Calculated properties

Task: estimate the ωB97X-D3(BJ) result for the reactant complex of the gas-phase reaction Hf(CH3CH(CH3)O)4 + SiH3OH → Hf(CH3CH(CH3)O)3(OSiH3) + CH3CH(CH3)OH (singlet; second reactant: a molecular model of a lone silanol, in its smallest model; surface modeled: silica).
Answer: H–O distance (bond formed in the reaction) 3.25 Å and H-O Mayer bond order (bond formed by the reaction) 0.00

Task: estimate the ωB97X-D3(BJ) result for the gas-phase reaction MoO2Br2 + C6H5OH → MoO(OC6H5)(OH)Br2 (second reactant: a molecular model of a phenolic hydroxyl; surface modeled: an oxidised carbon mask, or a resist).
Answer: product H-O distance for the bond that was broken 4.16 Å, Mayer bond order (MBO) of the cleaved H–O bond in the product 0.00, length of the newly formed Mo–O bond in the product 1.85 Å, Mayer bond order of the new Mo-O bond in the product 1.00, length of the newly formed H–O bond in the product 0.96 Å and Mayer bond order of the new H-O bond in the product 0.93

Task: estimate the ωB97X-D3(BJ) result for the gas-phase addition reaction of WOF₄ with CH₃OH giving W(CH₃O)(OH)F₄.
Answer: product H-O distance for the bond that was broken 3.46 Å, Mayer bond order (MBO) of the cleaved H–O bond in the product 0.00, length of the newly formed W–O bond in the product 1.81 Å, Mayer bond order of the new W-O bond in the product 1.31, length of the newly formed H–O bond in the product 0.97 Å and Mayer bond order of the new H-O bond in the product 0.93

Task: estimate the ωB97X-D3(BJ) result for the reactant complex of the gas-phase reaction Ru(C2H5)Cp(CO) + C6H5OH → RuH(OC6H5)(C2H5)Cp(CO) (singlet; second reactant: a molecular model of a phenolic hydroxyl; surface modeled: an oxidised carbon mask, or a resist).
Answer: d(H–O) for the bond broken by the reaction 0.98 Å, Mayer bond order of the reaction's scissile H–O bond 0.91, Ru–H distance (bond formed in the reaction) 2.66 Å, Ru-H Mayer bond order (bond formed by the reaction) 0.04, Ru–O distance (bond formed in the reaction) 3.57 Å and Ru-O Mayer bond order (bond formed by the reaction) 0.00

Task: estimate the ωB97X-D3(BJ) result for the gas-phase addition RuOF4 + CH3OH → Ru(CH3O)(OH)F4 (remark: spin-contaminated).
Answer: product H-O distance for the bond that was broken 4.36 Å, Mayer bond order (MBO) of the cleaved H–O bond in the product 0.00, length of the newly formed Ru–O bond in the product 2.09 Å, Mayer bond order of the new Ru-O bond in the product 0.46, length of the newly formed H–O bond in the product 0.97 Å and Mayer bond order of the new H-O bond in the product 0.92

Q: What does ωB97X-D3(BJ) give for the product complex of the gas-phase protolysis Ir(acac)(CO)2 + HCl → IrCl(CO)2 + Hacac (singlet; Hacac: acetylacetone (enol), acac: acetylacetonate)?
A: The H–O distance (bond formed in the reaction) is 0.99 Å and the H-O Mayer bond order (bond formed by the reaction) is 0.91.

Q: What does ωB97X-D3(BJ) give for the gas-phase reaction Ru(chd)(CO)2 + SiF(OH)(OSiH3)2 → RuH(OSiF(OSiH3)2)(chd)(CO)2 (second reactant: a molecular model of a silanol beside a fluoride; surface modeled: silica; chd: 1,3-cyclohexadiene) (remark: the path may end in a higher isomer of the product)?
A: The product H-O distance for the bond that was broken is 3.68 Å, the Mayer bond order (MBO) of the cleaved H–O bond in the product is 0.00, the length of the newly formed Ru–H bond in the product is 1.59 Å, the Mayer bond order of the new Ru-H bond in the product is 0.79, the length of the newly formed Ru–O bond in the product is 2.14 Å and the Mayer bond order of the new Ru-O bond in the product is 0.48.

Task: estimate the ωB97X-D3(BJ) result for the transition state of the gas-phase reaction Ru(C2H5)Cp(CO) + SiF(OH)(OSiH3)2 → RuH(OSiF(OSiH3)2)(C2H5)Cp(CO) (singlet path; second reactant: a molecular model of a silanol beside a fluoride; surface modeled: silica).
Answer: breaking H–O bond length 1.39 Å, order of the breaking hydrogen-oxygen bond from Mayer analysis 0.26, length of the developing ruthenium–hydrogen bond 1.61 Å, Mayer bond order of the forming Ru-H bond 0.60, length of the developing ruthenium–oxygen bond 2.16 Å and Mayer bond order of the forming Ru-O bond 0.38

Q: What does ωB97X-D3(BJ) give for the transition state of the gas-phase reaction Hf(CH3O)3Cp + C6H5OH → Hf(OC6H5)(CH3O)2Cp + CH3OH (singlet path; second reactant: a molecular model of a phenolic hydroxyl; surface modeled: an oxidised carbon mask, or a resist)?
A: The length of the developing hydrogen–oxygen bond is 1.20 Å and the Mayer bond order of the forming H-O bond is 0.48.

Q: What does ωB97X-D3(BJ) give for the product complex of the gas-phase reaction Hf(CH3O)3Cp + Si(OH)2(OSiH3)2 → Hf(OSi(OH)(OSiH3)2)(CH3O)2Cp + CH3OH (singlet; second reactant: a molecular model of a geminal silanol; surface modeled: silica)?
A: The H–O distance (bond formed in the reaction) is 0.97 Å and the H-O Mayer bond order (bond formed by the reaction) is 0.89.

Q: What does ωB97X-D3(BJ) give for the transition state of the gas-phase reaction Hf(CH3O)(MeCp)2(CH3) + C6H5OH → Hf(OC6H5)(MeCp)2(CH3) + CH3OH (singlet path; second reactant: a molecular model of a phenolic hydroxyl; surface modeled: an oxidised carbon mask, or a resist)?
A: The length of the developing hydrogen–oxygen bond is 1.18 Å and the Mayer bond order of the forming H-O bond is 0.45.

Task: estimate the ωB97X-D3(BJ) result for the reactant complex of the gas-phase protolysis Rh(acac)(cod) + HCOOH → Rh(HCOO)(cod) + Hacac (singlet; Hacac: acetylacetone (enol), acac: acetylacetonate, cod: 1,5-cyclooctadiene).
Answer: H–O distance (bond formed in the reaction) 1.67 Å and H-O Mayer bond order (bond formed by the reaction) 0.08

Task: estimate the ωB97X-D3(BJ) result for the gas-phase reaction CH3CH2OH + SiH(NH2)3 → H2 + Si(NH2)3(OCH2CH3) (second reactant: a molecular model of a hydride on nitride; surface modeled: silicon nitride).
Answer: length of the reacting H–O bond in the first reactant 0.96 Å, H–O Mayer bond order in the first reactant (reacting bond) 0.98, length of the reacting Si–H bond in the second reactant 1.49 Å, Mayer bond order of the reacting Si-H bond in the second reactant 0.95 and Hirshfeld charge on Si in the second reactant 0.42 e

Q: What does ωB97X-D3(BJ) give for the transition state of the gas-phase reaction Ru(chd)(CO)2 + SiF(OH)(OSiH3)2 → RuH(OSiF(OSiH3)2)(chd)(CO)2 (singlet path; second reactant: a molecular model of a silanol beside a fluoride; surface modeled: silica; chd: 1,3-cyclohexadiene)?
A: The breaking H–O bond length is 1.47 Å, the order of the breaking hydrogen-oxygen bond from Mayer analysis is 0.20, the length of the developing ruthenium–hydrogen bond is 1.61 Å, the Mayer bond order of the forming Ru-H bond is 0.61, the length of the developing ruthenium–oxygen bond is 2.19 Å and the Mayer bond order of the forming Ru-O bond is 0.40.

Task: estimate the ωB97X-D3(BJ) result for the gas-phase reaction Mo(CO)5 + B(OH)(OSiH3)2 → MoH(OB(OSiH3)2)(CO)5 (second reactant: a molecular model of boron's hydroxyl; surface modeled: silica) (remark: the product's new H bridges the metal and a ligand's carbon).
Answer: product H-O distance for the bond that was broken 2.57 Å, Mayer bond order (MBO) of the cleaved H–O bond in the product 0.02, length of the newly formed Mo–H bond in the product 1.80 Å, Mayer bond order of the new Mo-H bond in the product 0.50, length of the newly formed Mo–O bond in the product 2.08 Å and Mayer bond order of the new Mo-O bond in the product 0.52

Task: estimate the ωB97X-D3(BJ) result for the gas-phase addition WO2Cl2 + CH3OH → WO(CH3O)(OH)Cl2.
Answer: product H-O distance for the bond that was broken 4.22 Å, Mayer bond order (MBO) of the cleaved H–O bond in the product 0.00, length of the newly formed W–O bond in the product 1.85 Å, Mayer bond order of the new W-O bond in the product 1.21, length of the newly formed H–O bond in the product 0.96 Å and Mayer bond order of the new H-O bond in the product 0.93

Task: estimate the ωB97X-D3(BJ) result for the transition state of the gas-phase reaction Ru(cymene) + Si(OH)4 → RuH(OSi(OH)3)(cymene) (triplet path; second reactant: a molecular model of a silanol, in a model with no Si-H; surface modeled: silica; cymene: p-cymene) (remark: another of the model's groups binds in the highest saddle, which may lie too low).
Answer: breaking H–O bond length 1.36 Å, order of the breaking hydrogen-oxygen bond from Mayer analysis 0.32, length of the developing ruthenium–hydrogen bond 1.64 Å, Mayer bond order of the forming Ru-H bond 0.58, length of the developing ruthenium–oxygen bond 2.13 Å and Mayer bond order of the forming Ru-O bond 0.38

Task: estimate the ωB97X-D3(BJ) result for the gas-phase reaction NH3 + Si(OH)(OSiH3)3 → H2O + Si(NH2)(OSiH3)3 (second reactant: a molecular model of a lone silanol; surface modeled: silica).
Answer: H-O bond length in the first product (bond formed by the reaction) 0.96 Å, H–O Mayer bond order in the first product (new bond) 1.00, r(Si–N) for the bond formed in the second product 1.70 Å, MBO of the newly formed Si–N bond in product 2 1.31 and Hirshfeld charge q(Si) at the reaction site of product 2 0.58 e

Task: estimate the ωB97X-D3(BJ) result for the protonolysis reaction RhCl₃(g) + HCOOH(g) → Rh(HCOO)Cl₂(g) + HCl(g).
Answer: length of the reacting H–O bond in the second reactant 0.97 Å and Mayer bond order of the reacting H-O bond in the second reactant 0.95

Q: What does ωB97X-D3(BJ) give for the gas-phase reaction CH3CH2SH + Si(OCH3)(OSiH3)3 → Si(OH)(OSiH3)3 + CH3CH2SCH3 (second reactant: a molecular model of a methoxy group; surface modeled: silica)?
A: The H-O bond length in the first product (bond formed by the reaction) is 0.96 Å, the H–O Mayer bond order in the first product (new bond) is 0.93, the r(C–S) for the bond formed in the second product is 1.80 Å, the MBO of the newly formed C–S bond in product 2 is 1.03 and the Hirshfeld charge q(C) at the reaction site of product 2 is -0.13 e.

Q: What does ωB97X-D3(BJ) give for the transition state of the gas-phase protolysis Ir(acac)(cod) + HI → Ir(cod)I + Hacac (singlet path; Hacac: acetylacetone (enol), acac: acetylacetonate, cod: 1,5-cyclooctadiene)?
A: The length of the developing hydrogen–oxygen bond is 1.20 Å and the Mayer bond order of the forming H-O bond is 0.41.

Task: estimate the ωB97X-D3(BJ) result for the transition state of the gas-phase reaction Mo(cyclo[CH2CHCHCHCHCHCH])(CO)2 + SiH3OH → MoH(cyclo[CH2CHCHCHCHCHCH])(OSiH3)(CO)2 (singlet path; second reactant: a molecular model of a lone silanol, in its smallest model; surface modeled: silica).
Answer: breaking H–O bond length 1.44 Å, order of the breaking hydrogen-oxygen bond from Mayer analysis 0.22, length of the developing molybdenum–hydrogen bond 1.69 Å, Mayer bond order of the forming Mo-H bond 0.56, length of the developing molybdenum–oxygen bond 2.18 Å and Mayer bond order of the forming Mo-O bond 0.43

Task: estimate the ωB97X-D3(BJ) result for the WOCl₄ + H₂O → W(OH)₂Cl₄ addition transition state in the gas phase (along the singlet reaction coordinate).
Answer: breaking H–O bond length 1.27 Å, order of the breaking hydrogen-oxygen bond from Mayer analysis 0.37, length of the developing tungsten–oxygen bond 2.07 Å, Mayer bond order of the forming W-O bond 0.73, length of the developing hydrogen–oxygen bond 1.18 Å and Mayer bond order of the forming H-O bond 0.51

Task: estimate the ωB97X-D3(BJ) result for the reactant complex of the gas-phase reaction Mo(cyclo[CH2CHCHCHCHCHCH])(CO)2 + C6H5OH → MoH(cyclo[CH2CHCHCHCHCHCH])(OC6H5)(CO)2 (singlet; second reactant: a molecular model of a phenolic hydroxyl; surface modeled: an oxidised carbon mask, or a resist).
Answer: d(H–O) for the bond broken by the reaction 0.97 Å, Mayer bond order of the reaction's scissile H–O bond 0.94, Mo–H distance (bond formed in the reaction) 3.76 Å, Mo-H Mayer bond order (bond formed by the reaction) 0.00, Mo–O distance (bond formed in the reaction) 3.96 Å and Mo-O Mayer bond order (bond formed by the reaction) 0.00